Cd1 N2 Ti1 (Pna2₁) | r2SCAN | formation energy: -0.90 eV per atom
Na2H6PtO6 (P-3), sheet, 1 layer | r2SCAN+D3(BJ) | formation energy: -1.15 eV per atom
TiPdSi (P-62m) | PBEsol | formation energy: -0.89 eV per atom
SnPtTa4Te12 (P-1) | PET-OMat-S (machine-learned potential) (remark: doubtful: it includes the strain energy of another functional's geometry) | formation energy: -0.31 eV per atom
Ni4 Rh5 (I4/mmm) | r2SCAN+rVV10 (remark: doubtful: it includes the strain energy of another functional's geometry) | formation energy: 0.04 eV per atom
Co2 Ge3 Rh1 Sc3 (Amm2) | N12 (remark: doubtful: it includes the strain energy of another functional's geometry) | formation energy: -0.90 eV per atom
Ni4 Pd1 Pt2 (R3m) | r2SCAN+rVV10 (remark: doubtful: it includes the strain energy of another functional's geometry) | formation energy: 0.02 eV per atom
Mg6Ir2Rh (P-3m1) | r2SCAN | formation energy: -0.36 eV per atom